Calculated properties

Sc6As3SeS2 (space group C2/m)
functional: r²SCAN
maximum ρλ over the transport axes: 17.9 ×10⁻¹⁶ Ω m²

C7H7ClO4 (space group P-1)
functional: r2SCAN+rVV10
modulus of rigidity: 6.7 GPa
Young modulus: 17.4 GPa
Poisson's ratio ν: 0.30
density ρ: 1.70 g/cm³
bulk modulus under hydrostatic loading: 13.3 GPa
universal anisotropic index: 3.3

La3Ni (space group Pnma)
functional: r²SCAN
zz component of the Ni electric-field-gradient tensor in its principal axis system: 5.81 ×10²¹ V/m²
electric field gradient asymmetry η at the nickel nucleus: 0.21
modulus of the nickel nuclear quadrupole coupling e²Qq/h: 22.8 MHz
frequency of the uppermost Ni NQR line: 11.5 MHz

Sr4SnAt4 (space group C2/m)
functional: r2SCAN+rVV10
E_form: -1.39 eV per atom

C10H16Cl2N4 (space group C2/c)
functional: r2SCAN+rVV10 shifted to the HSE06 gap
n(0): 1.68
electronic contribution to the dielectric constant: 2.82
n at 589 nm: 1.70
long-wavelength refractive-index anisotropy: 0.121
double refraction for 589 nm light: 0.127
V-number: 40

Ca2NbMoO6 (space group P21/c)
functional: r2SCAN+U
energy separation to the next valence band of the same spin: 0.16 eV

Bi2MnInO6 (space group P1)
functional: r2SCAN + SOC
magneto-crystalline anisotropy energy density K_MCA: 0.91 MJ/m³
MCA energy: 0.77 meV per magnetic atom
anisotropy field: 6.7 T
hardness parameter κ: 3.13
upper limit of the energy product: 23 kJ/m³
spin contribution to the magnetization: 0.34 T

Sc6CP2Se3 (space group C2/m)
functional: r²SCAN
mean Bader charge on scandium atoms: 1.69 e
mean Bader charge on carbon atoms: -2.27 e
mean Bader charge on phosphorus atoms: -1.86 e
mean Bader charge on selenium atoms: -1.38 e